PBEsol run on tetragonal Mg2SbI (I-42d, tetragonal) finished: change of the mean refractive index with pressure = 13.99 10⁻³ per GPa, largest stress-optic coefficient = 89.48 per TPa, largest acousto-optic figure of merit for longitudinal sound = 13.74 10⁻¹⁵ s³/kg, largest Brillouin figure n⁷p²/ρv = 275.7 10⁻⁹ m² s/kg
r2SCAN run on rhombohedral sodium hexafluorobismuthate (NaBiF6) (R-3, rhombohedral) finished: change of the mean refractive index with pressure = 41.12 10⁻³ per GPa, largest stress-optic coefficient = 12.13 per TPa, largest acousto-optic figure of merit for longitudinal sound = 30 10⁻¹⁵ s³/kg
r2SCAN+rVV10 run on KNaBeI4 (Pnma) finished: change of the mean refractive index with pressure = 66.35 10⁻³ per GPa, largest acousto-optic figure of merit for longitudinal sound = 132.08 10⁻¹⁵ s³/kg, largest Brillouin figure n⁷p²/ρv = 491.9 10⁻⁹ m² s/kg
r2SCAN+rVV10 run on monoclinic sodium hydroselenide (NaHSe) (P21/m, monoclinic) finished: change of the mean refractive index with pressure = 24.47 10⁻³ per GPa, largest stress-optic coefficient = 79.9 per TPa, largest acousto-optic figure of merit for longitudinal sound = 24.93 10⁻¹⁵ s³/kg, largest Brillouin figure n⁷p²/ρv = 543.1 10⁻⁹ m² s/kg